DFT results

Task: estimate the WC result for WCo4Al3 in I4/mmm.
Answer: density of states N(E) averaged over approximately EF ± 0.2 eV 0.530 states/eV per atom, spin polarisation near the Fermi level 15.04 % and largest atomic spin magnetic moment 0.685 μB

Task: estimate the LDA result for Na3AlAsP in C2/m.
Answer: ΔHf -0.53 eV per atom

Task: estimate the PBEsol result for O8P2SrTa in C2/m, monoclinic (under biaxial strain of +1% in the (001) plane).
Answer: longest P bond length in the first coordination shell 1.568 Å and out-of-plane strain normal to (001) -1.134 %

Task: estimate the PET-MAD-S 1.6 (machine-learned potential) result for As4B2Ga3Sb in R3m, rhombohedral.
Answer: cell volume per atom 20.0 Å³/atom

Task: estimate the PET-MAD-S 1.6 (machine-learned potential) result for Ca2Al3SnGe4 in Cm.
Answer: cell volume per atom 22.7 Å³/atom

Task: estimate the PBEsol result for SnPb4Se2Te3 in R3m.
Answer: mass per unit volume 7.999 g/cm3, mean nearest-neighbour distance 3.114 Å, unit-cell parameter a 4.438 Å, unit-cell edge length c 54.34 Å and mean distance d_avg of the 6 nearest atoms from the Pb site 3.140 Å

Task: estimate the PBEsol+DMFT result for CaF6Mn in R-3, rhombohedral (+1.5% biaxial strain parallel to (0001), zero out-of-plane strain).
Answer: maximum dynamically screened moment of a d shell in the paramagnetic state 2.940 μB and max. instantaneous d moment 3.089 μB

Task: estimate the optB86b-vdW result for CrF6Pb in R-3, rhombohedral.
Answer: density of states N(E) averaged over approximately EF ± 0.2 eV 0.868 states/eV per atom, spin polarisation near the Fermi level 100 % and largest atomic spin magnetic moment 1.920 μB

Task: estimate the HSE12s result for BaLa2O4 in Cmcm.
Answer: calculated Eg (direct) 4.249 eV

Q: What does HSEsol give for CuPd5Ti2 in I4/mmm, tetragonal (under biaxial strain of -3.6% in the (001) plane)?
A: The calculated band gap is 0.00 eV.

Task: estimate the HSE06 result for SrCu2Ga in C2/m (remark: without LO-TO splitting).
Answer: highest Γ-point phonon frequency 211 cm⁻¹

Q: What does SCAN+rVV10 give for RbK4AuP2 in R-3m?
A: The cell volume per atom is 29.8 Å³/atom.

Task: estimate the PBEsol result for AlPt2Ti in Fm-3m, cubic.
Answer: cell volume per atom 15.0 Å³/atom

Task: estimate the LDA result for BrRbSe3 in R3m, rhombohedral.
Answer: electron effective mass 1.15 m_e

Task: estimate the r2SCAN result for Cu3NaS2 in P-3m1, trigonal.
Answer: ΔHf -0.50 eV per atom

Task: estimate the r2SCAN+D3(BJ)-ATM result for TiBC in P63/mmc (on the lattice of ScBC).
Answer: density of states N(E) averaged over approximately EF ± 0.2 eV 0.542 states/eV per atom, direction-averaged Drude plasma frequency 6.184 eV, ab-plane unscreened plasma frequency 6.046 eV, Drude ħω_p (c-axis component) 6.451 eV, direction-averaged resistivity scaling figure of merit (ρ0λ) 6.627 10⁻¹⁶ Ω m² and (ρλ)_ab 7.086 10⁻¹⁶ Ω m²